Calculated properties

DD-PBE0 on HSE06 geometries run on wurtzite GaN [P63mc], B on Ga's site next to P on N's site, charge +1, spin 1/2, about Cs symmetry, nucleus: Ga with 4 N at 1.95 to 2.09 Å, 3.1 Å from the atom with the most spin (remark: this charge is never the stable one; the isotropic part lacks core polarization) finished: isotropic ⁶⁹Ga hyperfine coupling a = -25.6 MHz, axial ⁶⁹Ga hyperfine coupling b (A∥ = a + 2b) = 1.91 MHz
HSE run on zinc-blende GaAs [F-43m], Ga on As's site next to N on As's site, charge -1, spin 1/2, about C1 symmetry, nucleus: Ga with 4 Ga at 2.38 to 2.50 Å, part of the defect and with the most spin (remark: the isotropic part lacks core polarization) finished: isotropic ⁶⁹Ga hyperfine coupling a = -63.0 MHz, axial ⁶⁹Ga hyperfine coupling b (A∥ = a + 2b) = 79.0 MHz